Calculated properties

one Ni atom on free-standing 1L 1H-MoS2 with a 21.8°-misoriented 5-7 tilt boundary with S-S bonds, at its deepest site / r2SCAN+rVV10 (remark: the spin state depends on the k-mesh) / site-projected moment of Ni (Hirshfeld scheme): 0.00 μ_B / net spin moment: 2 μ_B
tungsten carbide WC (P-6m2), magnesium diffusion via vacancies, on W's site, paired with a vacancy of W / r2SCAN / Bader charge on Mg at the saddle point: 1.64 e / Mg magnetic moment at the saddle point: 0.0 μ_B / relaxation volume at the saddle point: -0.4 Å^3 / d_min(Mg-C) at the TS: 2.11 Å / d_min(Mg-W) at the TS: 2.51 Å
MoCl5 adsorbed on α-cristobalite SiO2(101) with 2.4 –OSi(CH3)3 and 2.4 –OH per nm², coverage 0.61 per nm², intact / rev-vdW-DF2//r2SCAN+rVV10 (remark: not checked against measurements; distant slab atoms move, so it may depend on the cell's size; one of several forms of this termination) / ΔE_ads (negative means binding): -0.57 eV
hexagonal La2O3 (P-3m1), Mn(La), net spin 2 μB at charge +2 and 3 μB at charge +1 / HSE06 + one-dimensional multiphonon theory (remark: one charge is never the lowest (negative U); the carrier changes its orbital on the way; from an extrapolated curve; other routes probably dominate; such values missed their lab check badly, and real capture can be far faster) / electron trapping cross-section at 300 K, direct multiphonon mechanism, trap charge +2 before capture: 1.2e-23 cm² / electron trapping cross-section at 450 K, direct multiphonon mechanism, trap charge +2 before capture: 4.6e-22 cm² / Cn (300 K, direct multiphonon capture, defect charge q = +2 before capture): 1.4e-16 cm³/s / local Arrhenius activation energy of the electron-capture cross-section σn at about 300 K, trap charge +2 before capture: 0.22 eV
amorphous In-Ga-Zn oxide (In:Ga:Zn = 4:1:1), O atom (neighbours In at 2.04 Å (which has 5 O), In at 2.08 Å (5 O), In at 2.11 Å (5 O)), defect-free, quenched sample 2, 1 eV broadening, energy scale calibrated to ZnO's measured peak / r2SCAN with a full core hole (remark: such values missed their lab check; a learned potential made the glass) / O K-edge XANES onset energy at σ = 0.25 Mb: 531.55 eV / center of mass of the O K-edge XAS spectrum between 528 and 548 eV: 538.42 eV / energy of the 1st of 4 peaks in the oxygen K-edge X-ray absorption spectrum: 533.3 eV / O K-edge NEXAFS peak energy (2nd peak out of 4): 536.8 eV / photon energy at the 3rd of 4 O K-edge absorption maxima: 541.2 eV / X-ray absorption peak energy Ep (O K edge, 4th of 4 peaks): 544.5 eV
Si–Cl scission by aqueous HF2⁻ in Si(OSiH3)2(OH)-Cl (cluster model for residual chlorine in SiO2), 3 further explicit waters, etchant at 1 mol/L, direct path with no adduct / r2SCAN-D4/SMD//B3LYP-D4 (remark: this method missed its lab check) / Gibbs free energy of association of the separated reactants into the reactant complex at 25 °C: 12.2 kJ/mol / ΔG(separated reactants → TS, 25 °C) for concerted Si–F formation and Si–Cl cleavage: 35.4 kJ/mol / Gibbs energy ΔG of the post-reactive complex relative to the reactants at infinite separation (25 °C): -56.2 kJ/mol
amorphous SiOC (9 at.% C, no H, modeled as Si42C10O64), one HCl molecule, at one cell's bottleneck, in a ring of 7 Si and 7 O atoms, centred 2.33 Å from the nearest atom of the undisturbed glass, closest contact H to O 2.19 Å / PBE0-D3(BJ) on r2SCAN+rVV10 geometries (remark: not checked against measurements; the glass is a bond-switching model; for the intact gas, which may also react with the glass) / gas permeation barrier, taken as the maximum insertion energy along the easiest path through the glass with respect to the free gas: 1.10 eV / activation energy for diffusion, from the most stable site to the top of the easiest path through the glass: 1.58 eV
second intermediate in the aqueous cleavage of the Si-Ge bond of Si(OH)3-GeH3 (a cluster model of SiGe) by F⁻, 3 further explicit waters, etchant at 1 mol/L, associative path; at this point: with the bond broken and a new group on the center / ωB97M-V/SMD//B3LYP-D4 / IAO net charge q(Si) of the central atom: 1.99 e / leaving-germanium IAO charge: -0.38 e / Wiberg index of the Si–F bond just formed: 0.62
amorphous In-Ga-Zn oxide (In:Ga:Zn = 1:3:2), Ga atom (neighbours O at 1.84, 1.84 and 1.90 Å; H at 1.58 Å; nearest metal In at 3.00 Å; 1.58 Å from the defect) at an O vacancy holding one H (charge -1; as H on metal; the missing O was bonded to 2 In and 1 Ga; nearest metals In at 1.4 Å, In at 1.8 Å, Ga at 2.3 Å, Zn at 3.4 Å and Zn at 3.4 Å) / HSE06 ΔSCF on r2SCAN geometries (remark: not checked against measurements; a learned potential made the glass; metals trap two of the electrons, and in HSE06 such forms are almost never as stable as charge +1; without the cell's charged background, about 0.2 eV higher per unit of positive charge) / ΔEB(Ga 2p) with respect to the pristine-film Ga average: -0.43 eV
wurtzite-type ZnO with magnesium substituted on 16.7% of the cation sites, (0001) film at -1% biaxial strain, one quasi-random Zn40Mg8O48 cell / r2SCAN+rVV10 (remark: not checked against measurements) / lattice parameter a: 3.199 Å / lattice constant c: 5.234 Å
a free-standing (110) film of 6 cation layers cut from tetragonal (P42/nmc) HfO2, indexed on a 3.6 × 3.6 × 5.2 Å cell, with 1 H2O taken up on each face per 26 Å² cell / one-shot HSE06 on r2SCAN+rVV10 orbitals and geometries (remark: not checked against measurements) / E_rel of the parent crystal (reference: bulk monoclinic P21/c): 155.5 meV per cation
amorphous indium-gallium oxide (1:2 In:Ga), In atom (neighbours O at 2.12, 2.15, 2.19, 2.24 and 2.51 Å; nearest metal Ga at 2.97 Å; 3.71 Å from the defect) at an O vacancy (charge +1; the missing O was bonded to 1 In and 2 Ga; nearest metals Ga at 1.7 Å, In at 1.9 Å, Ga at 2.3 Å, In at 2.7 Å and Ga at 3.5 Å) / LAK on r2SCAN geometries (remark: not checked against measurements; a learned potential made the glass; the isotropic part lacks core polarization; this form is never the stable one in HSE06) / isotropic hyperfine parameter a for In-115: 654 MHz / smallest-magnitude principal value of the ¹¹⁵In hyperfine tensor: 629 MHz / A_mid(¹¹⁵In) (hyperfine principal value of intermediate magnitude): 632 MHz / largest-magnitude eigenvalue of the In-115 hyperfine matrix: 701 MHz
electron-impact dissociative attachment of VCl2 gas forming VCl and Cl⁻ / ωB97M-V//ωB97X-D3(BJ) (remark: not checked against measurements) / thermodynamic energy threshold E_thr at 0 K: 1.15 eV
CsCl-type RuSi / RPBE / ΔV/V relative to rev-vdW-DF2, relaxed cells: 1.9 %
model native oxide of Cu: Cu2O(100), bridging OH coverage 5.6 per nm², reaction O-H* + Ta(NMe2)5 → O-Ta(NMe2)4* + HNMe2 (Ta(NMe2)5 = pentakis(dimethylamido)tantalum), 1.43 nm² cell, gas at 10 Pa / transition-state theory on optB88-vdW//r2SCAN+rVV10 (remark: r2SCAN+rVV10 missed its lab check on sticking probabilities) / Arrhenius activation energy of the reaction from the adsorbed state at 250 °C: 0.28 eV / lg(k/s⁻¹) for the reaction starting from the adsorbed state, 250 °C: 8.4 / decadic logarithm of the reverse reaction rate constant, k in s⁻¹, at 250 °C: 3.8 / log10 of the reactive sticking coefficient at 250 °C: -0.1
half-monolayer (2×1) phase of O in triply coordinated sites on Mo(110), Cl atom (in AlCl2; bonded to Al; Cl-Al 2.08 Å) of reacted AlCl3 (split into AlCl2 (on O) and Cl (on Mo)), coverage 0.89 per nm² / RPBE ΔSCF on r2SCAN+rVV10 geometries (remark: not checked against measurements; other products may be lower) / Cl 2p3/2 binding energy plus the adsorbate-free surface's work function minus the 2p3/2 binding energy of Cl bonded to Al in gaseous AlCl3: -2.22 eV